DFT results

At the PBE level, PbSnCa₄O₈ (space group P2/m, No. 10) shows a mean nearest-neighbour (NN) distance of lead for a coordination number of 6 of 2.223 Å and a mean nearest-neighbour (NN) distance of tin for a coordination number of 6 of 2.145 Å.
According to PBE, MgSn2Pb2Se3Te2 (space group Cm) has a mean nearest-neighbour (NN) distance of lead for a coordination number of 6 of 3.161 Å and a mean nearest-neighbour (NN) distance of tin for a coordination number of 6 of 3.121 Å.
According to PBE, Pb₃SnMgSe₃Te₂ (space group Cm, No. 8) has a mean nearest-neighbour (NN) distance of lead for a coordination number of 6 of 3.167 Å and a mean nearest-neighbour (NN) distance of tin for a coordination number of 6 of 3.154 Å.
According to PBE, ZnCdPb₃Se₅ (space group Cm, No. 8) has a mean nearest-neighbour (NN) distance of lead for a coordination number of 6 of 3.113 Å.
At the PBE level, Pb₂SnMg₃S₃Se₃ (space group Cm, No. 8) shows a mean nearest-neighbour (NN) distance of lead for a coordination number of 6 of 3.025 Å and a mean nearest-neighbour (NN) distance of tin for a coordination number of 6 of 3.006 Å.